Simulation summary

crystal, space group, system, experiment, method, remark, result
Sr8Cu8BrF31, Cm, -, -, r2SCAN+U, the magnetic order is undecided, max. atomic moment 0.81 Bohr magnetons; magnetization 0.00 T; energy gain of the FM state over the most stable alternative spin configuration -1 meV per magnetic atom
AlHf3N4, Pm-3m, (310) surface, -, r2SCAN+rVV10, -, surface energy σ 1.53 J m-2
Cu2HgSiSeS3, Cm, -, -, r2SCAN+rVV10, -, bulk modulus K 80 GPa
BiMoO4, Pnna, -, -, r2SCAN+rVV10, with most of the surface rearranged, average surface energy γ_avg of the Wulff particle 0.85 J m-2; Wulff area fraction of the main facet family 31 %; flatness of the minimum-surface-energy crystal shape 1.17; elongation ratio of the Wulff shape 1.02; sphericity Ψ of the equilibrium particle shape 0.945; formation energy at a particle size of 5 nm -1.743 eV/atom
CoZn3, I4/mmm, "double counting: fixed, kelvin: 600", -, r2SCAN+DMFT at 600 K with a fixed double counting, -, "percentage of magnetic-ion-derived states at the poorer edge of the DMFT gap E_g, reported as 0 if E_g is zero or set by a wide band 0.00 %"
PtZnGe, F-43m, "neutral Zn vacancy, Zn-rich", -, r2SCAN, -, ΔE_f 1.00 eV
(010) Mg4ZnSe5 surface, Cmc21, -, -, r2SCAN+rVV10, -, surface energy σ 0.54 J m-2
Ba5Ge2N6, C2/c, rhodium atom occupying a germanium lattice site (Rh_Ge), -, "the study of a defect (r2SCAN, against HSE06's band edges)", -, "defect formation enthalpy at mid-gap E_F under the growth conditions most favourable to the defect 1.51 eV; formation energy of the defect on its preferred site (Fermi level at midgap, most favourable chemical potentials) 1.51 eV"
chalcopyrite-type ZnSiP2, -, -, -, TASK, -, computed E_g^dir − E_g (TASK) 0.00 eV
SrLaNi8B2, P6/mmm, "(11-23) surface, no spin", -, LDA, -, surface energy σ 2.04 J m-2
(001) TiPd2Al3 surface, P4/mmm, -, -, r2SCAN, -, surface energy σ 1.96 J m-2
(102) ZnIn2SnP4 surface, I-42m, -, -, r2SCAN, -, surface energy σ 0.78 J m-2
Sc3As2, Pnma, (013) surface, -, r2SCAN, "on (013), with the saddle 0.59 eV below the gas", DFT-r2SCAN reaction barrier for NH3 dissociation starting from the free molecule and clean surface 0.00 eV
InGa3N4, Cm, -, -, "a learned potential, on slabs that it relaxed and DFT didn't", -, "weighted surface energy ⟨γ⟩ from the Wulff construction (slabs optimised with an ML potential, not with DFT) 2.10 J m-2; percentage area of the dominant form in the equilibrium habit, from slabs optimised with a machine-learned interatomic potential and not DFT 29 %; flatness of the Wulff construction from slabs optimized with a machine-learned interatomic potential and not with DFT 1.06; Wulff shape elongation (MLIP-relaxed slabs, no DFT relaxation) 1.28; Wulff shape sphericity (MLIP-relaxed slabs, no DFT relaxation) 0.92"
CdBeSe2, Pna21, -, -, r2SCAN+rVV10, -, volume per atom 21.9 Å³ per atom
SnS, Pmn21, -, "SnS (orthorhombic, Pnma): smallest direct gap = 1.3 eV (approximate)", HSE06, -, computed minimum direct band gap 1.26 eV
CrTi5Nb18O36, P3, -, -, r2SCAN+U, -, bulk modulus K 163 GPa
LiNi3Ga4, R-3m, -, -, r2SCAN, -, density ρ 7.87 g/cm^3; decomposition energy ΔE_d (compound minus competing phases) 58 meV/atom; atomisation energy per atom 3.71 eV/atom; density of states at the Fermi level 0.35 per eV per atom
Li3URh4, P4/mmm, -, -, r2SCAN, -, ΔH_f -0.42 eV/atom
AlIr2O6, P321, -, -, r2SCAN, -, bulk modulus K 262 GPa
(013) ZnScGaO4 surface, Imma, -, -, r2SCAN, -, surface energy σ 1.44 J m-2
Mg3P2, P-3m1, -, "Mg3P2 (Ia-3): band gap = 1.6 eV (approximate value); Mg3P2 (cubic, anti-Mn2O3 type, Ia-3): density = 2.06 g/cm³", HSE06, -, computed minimum direct band gap 2.60 eV; density ρ 2.31 g/cm^3; decomposition energy ΔE_d (compound minus competing phases) 32 meV/atom
Nb3Al2C, P4132, cobalt interstitial (Co_i), -, r2SCAN, -, binding energy of a single interstitial Co atom -2.81 eV; excess volume of the cell with one added Co atom over the pristine cell 13.0 Å3; net cell magnetic moment change ΔM for one added Co atom 0.00 Bohr magnetons
Zr3SnO8, P-1, -, -, r2SCAN, -, density ρ 6.08 g/cm^3; decomposition energy ΔE_d (compound minus competing phases) 41 meV/atom; atomisation energy per atom 6.82 eV/atom